First-principles data

formula & system & theory & remark & Pd 3d5/2 core-level binding energy relative to E$_F$ (calibrated against one experimental peak) [eV] & ΔBE(Pd 3d5/2) vs. the substrate peak [eV] \\
\hline
adsorbate-free Pd(111) & surface Pd atom (bonded to 9 Pd, and to C and W of the adsorbate; level with the adsorbate-free surface's top heavy atom) beside reacted W(CO)6 (split into C5O5W (on Pd) and CO (on Pd)), adsorbed at an areal density of 0.95/nm² & PBEsol ΔSCF on r²SCAN+rVV10 geometries & its lab check passed, but had no case like this; other products may be lower & 335.73 & 0.65 \\